CoPd(001) surface [Cmcm, no. 63], CoPd termination above CoPd
functional: r²SCAN
local moment on the cobalt atoms nearest the surface: 2.16 μ_B
local moment on the palladium atoms nearest the surface: 0.26 μ_B

CdMgSe2 [R3m, no. 160], point defect Li_{Cd}
functional: r²SCAN+rVV10 with HSE06 band edges
remark: further charges may be stable
number of unpaired electrons in the 0 charge state: 1
number of unpaired electrons in the -1 charge state: 0.00

AlCFe3(11-20) surface [R-3m, no. 166], 2 Fe termination above FeAlC
functional: r²SCAN
vacuum work function: 4.05 eV

β-antimony dioxide [C2/c, no. 15], point defect C_{O}, 8f site at (0.19, 0.45, 0.68)
functional: r²SCAN with HSE06 band edges
trap level Et − Ev (0/1-): 1.69 eV
trap depth Ec − Et (0/1-): 1.82 eV
trap level Et − Ev (1-/2-): 2.37 eV
trap depth Ec − Et (1-/2-): 1.14 eV